Compound; Space group; System; Method; Remark; Residual resistivity of one spin channel alone (spin parallel to the starting moments) [μΩ cm]; Residual resistivity of one spin channel alone (spin antiparallel to the starting moments) [μΩ cm]
RuAl; Pm-3m; antisite disorder, long-range order parameter 0.91, where 1 is ordered and 0 random, begun with parallel moments, atoms at rest, averaged over directions; r2SCAN + Kubo-Greenwood on PBEsol geometries; "not checked against measurements; this functional tends to overestimate metals' moments"; 88; 82